silicon-I, substitutional aluminum dopant adjacent to carbon at an interstitial site, total magnetic moment 0 μB for q = +1 and 1 μB for q = 0, metastable configuration at q = 0 | DD-r2SCAN (remark: it has rearranged away from the named sites; the same atoms are lower as another defect) | offset ΔQ of the potential energy curve minima for charge states +1 and 0 0.78 amu^½ Å | max. atomic displacement, +1/0 0.05 Å
α-quartz silica, substitutional silver impurity at the silicon site, total magnetic moment 1 μB for q = -2 and 0 μB for q = -3, metastable configuration at q = -2 | HISS (remark: an unsure charge correction) | offset ΔQ of the potential energy curve minima for charge states -2 and -3 11.32 amu^½ Å | max. atomic displacement, -2/-3 0.93 Å
3C-SiC (space group F-43m), Mo on Si's site, net spin 1 μB at charge +1 and 2 μB at charge 0 | HISS | offset ΔQ of the potential energy curve minima for charge states +1 and 0 0.61 amu^½ Å | max. atomic displacement, +1/0 0.05 Å
beta-silicon nitride, substitutional carbon impurity at the silicon site adjacent to a substitutional carbon impurity at the silicon site, total magnetic moment 1 μB for q = -1 and 0 μB for q = -2, metastable configuration at q = -1 | HSE (remark: one charge is never the lowest (negative U)) | offset ΔQ of the potential energy curve minima for charge states -1 and -2 1.00 amu^½ Å | max. atomic displacement, -1/-2 0.10 Å